DFT results

PBEsol predicts that the band of the umbrella of CH3 bonded to N (6 modes per cell) at the reacting site after the step O-SiMe3* + Sn(NMe2)4 → O-Sn(NMe2)3* + SiMe3(NMe2) (earlier: SiMe3(NMe2) binds at O-H and loses NMe2 as HNMe2) on α-cristobalite SiO2(101) with 4.9 single silanols per nm² (1.6 nm² cell) (remark: not checked against measurements; the product may have lower forms) has an infrared intensity per cell for polarization perpendicular to the surface of 2.4 km/mol.